Q: What does r²SCAN+rVV10 give for Pnma GdAlO3(100) on P3221 SiO2(10-10), fit 2?
A: The shortest film–substrate distance is 1.59 Å.

Task: estimate the r²SCAN+rVV10 result for P6/mmm TaB2(10-12) on Fm-3m CdF2(110), fit 2.
Answer: shortest film–substrate distance 2.02 Å and interface dipole 0.434 eV

Q: What does r²SCAN+rVV10 give for a dicobalt silicide (100) (Pnma)/magnesium sulfide (100) (Fm-3m) junction, lattice match 2?
A: The shortest film–substrate distance is 2.22 Å and the interface dipole is 0.628 eV.

Task: estimate the r²SCAN+rVV10 result for a platinum (110) (Fm-3m)/LaOS (110) (Cmce) junction.
Answer: shortest film–substrate distance 2.17 Å and interface dipole 2.18 eV

Task: estimate the r²SCAN+rVV10 result for P63/mmc Zr(10-10) on Pnma LaBO3(101).
Answer: shortest film–substrate distance 2.35 Å and interface dipole 2.08 eV

Task: estimate the r²SCAN+rVV10 result for a gold (110) (Fm-3m)/bismuth ferrite (11-20) (R3c) junction.
Answer: shortest film–substrate distance 2.22 Å

Q: What does r²SCAN+rVV10 give for an iridium (100) (Fm-3m)/barium stannate (100) (Pm-3m) junction?
A: The shortest film–substrate distance is 2.24 Å and the interface dipole is 2.06 eV.

Q: What does r²SCAN+rVV10 give for P6/mmm TaB2(10-11) on I-42d CuAlTe2(110)?
A: The shortest film–substrate distance is 2.08 Å and the interface dipole is -0.0937 eV.

Q: What does r²SCAN+rVV10 give for a lead (111) (Fm-3m)/magnesium iodide (0001) (P-3m1) junction?
A: The shortest film–substrate distance is 3.89 Å and the interface dipole is 0.245 eV.

Task: estimate the r²SCAN+rVV10 result for Fddd TiGe2(010) on Fm-3m CaSe(100), fit 2.
Answer: shortest film–substrate distance 2.79 Å and interface dipole 1.47 eV

Q: What does r²SCAN+rVV10 give for a nickel ditelluride (0001) (P-3m1)/magnesium bromide (0001) (P-3m1) junction?
A: The shortest film–substrate distance is 4.03 Å and the interface dipole is 0.223 eV.

Q: What does r²SCAN+rVV10 give for a thulium (10-11) (P6_3/mmc)/cesium hexafluorogermanate (110) (Fm-3m) junction, lattice match 2?
A: The shortest film–substrate distance is 2.15 Å and the interface dipole is 1.44 eV.

Q: What does r²SCAN+rVV10 give for an antimony (01-15) (R-3m)/BST50 (110) (I4mm) [perovskite (100)] junction?
A: The shortest film–substrate distance is 2.83 Å and the interface dipole is -0.347 eV.

Task: estimate the r²SCAN+rVV10 result for R-3m PdCoO2(01-12) on F-43m AlSb(110).
Answer: shortest film–substrate distance 1.78 Å and interface dipole 0.632 eV

Q: What does r²SCAN+rVV10 give for a PdCoO2 (0001) (R-3m)/alumina (0001) (R-3c) junction?
A: The shortest film–substrate distance is 2.29 Å and the interface dipole is 1.58 eV.

Q: What does r²SCAN+rVV10 give for a LaRu2 (100) (Fd-3m)/lithium fluoride (100) (Fm-3m) junction?
A: The shortest film–substrate distance is 2.67 Å and the interface dipole is 1.26 eV.

Q: What does r²SCAN+rVV10 give for an aluminum (100) (Fm-3m)/gallium phosphide (100) (F-43m) junction, lattice match 3?
A: The shortest film–substrate distance is 2.49 Å and the interface dipole is -1.38 eV.

Task: estimate the r²SCAN+rVV10 result for a gold (100) (Fm-3m)/copper aluminum oxide (01-12) (R-3m) junction.
Answer: shortest film–substrate distance 2.78 Å and interface dipole 0.726 eV

Task: estimate the r²SCAN+rVV10 result for a Nb2B3 (010) (Cmcm)/aluminum nitride (10-10) (P6_3mc) junction.
Answer: shortest film–substrate distance 2.44 Å and interface dipole 0.855 eV

Task: estimate the r²SCAN+rVV10 result for a titanium monoxide (001) (C2/m)/argon (110) (Fm-3m) junction.
Answer: shortest film–substrate distance 2.81 Å and interface dipole 0.582 eV

Task: estimate the r²SCAN+rVV10 result for P63/mmc Mg(10-10) on F-43m GaSb(110).
Answer: shortest film–substrate distance 2.64 Å and interface dipole -0.744 eV

Q: What does r²SCAN+rVV10 give for Pmmn Cu3Al(100) on F-43m AlSb(111)A, fit 2?
A: The shortest film–substrate distance is 2.50 Å and the interface dipole is 1.07 eV.

Q: What does r²SCAN+rVV10 give for a tungsten (110) (Im-3m)/barium fluoride (111) (Fm-3m) junction, lattice match 2?
A: The shortest film–substrate distance is 2.08 Å and the interface dipole is 1.40 eV.

Q: What does r²SCAN+rVV10 give for a hafnium diboride (0001) (P6/mmm)/aluminum nitride (0001)B (P6_3mc) junction, lattice match 2?
A: The shortest film–substrate distance is 2.44 Å and the interface dipole is 1.33 eV.